DFT results

the sublimation 1/2 Nb2(C3H9NSi)2(NMe2)6(s) → NbC9H27N4Si(g) (C3H9NSi has SMILES C[Si](C)(C)[N-2]), molecular crystal, space group P-1, 6 formula units per primitive cell, hypothetical packing copied from the Ta analogue; PBE0-D4//rev-vdW-DF2 (remark: the same calculation in rev-vdW-DF2 missed its lab check on differences between like compounds); sublimation energy at 0 K without ZPE 100.8 kJ/mol; enthalpy of sublimation at 298 K, estimated as the static sublimation energy minus 2RT 95.8 kJ/mol
solid C8H20Sb2 (SMILES C[CH2][Sb]([CH2]C)[Sb]([CH2]C)[CH2]C), molecular crystal, SG P21/c, 4 f.u./primitive cell; rev-vdW-DF2 (remark: this method missed its lab check on differences between like compounds; the crystal's bond lengths may be wrong, to judge by measurements; the crystal's structure is less sure, from a coarse mesh; this functional's sublimation energies depend on the pseudopotentials); sublimation energy at 0 K without ZPE 112.7 kJ/mol; molar enthalpy of sublimation at T = 298 K 110.4 kJ/mol; ΔE (crystal → unrelaxed gas-phase molecules) 122.7 kJ/mol; energy of the gas-phase optimised molecule relative to the isolated molecule in its crystal conformation -10.1 kJ/mol
the sublimation Ga2(C4H11OSi)2(CH2SiMe3)4(s) → Ga2(C4H11OSi)2(CH2SiMe3)4(g) (C4H11OSi has SMILES C[Si](C)(C)C[O-], CH2SiMe3 has SMILES C[Si](C)(C)[CH2-]), molecular crystal, space group P-1, 2 formula units per primitive cell; r²SCAN-D4//rev-vdW-DF2 (remark: the same calculation in rev-vdW-DF2 missed its lab check on differences between like compounds); sublimation energy at 0 K without ZPE 146.0 kJ/mol; molar enthalpy of sublimation at T = 298 K 142.4 kJ/mol; D4 London dispersion contribution to the sublimation energy (no vibrations) 113.5 kJ/mol
solid W(C5H4tBu)2Cl2, molecular crystal, space group P21, hypothetical packing copied from the Mo analogue; r²SCAN+rVV10//rev-vdW-DF2 (remark: the same calculation in rev-vdW-DF2 missed its lab check on differences between like compounds); sublimation energy at 0 K without ZPE 151.4 kJ/mol; molar enthalpy of sublimation at T = 298 K 146.2 kJ/mol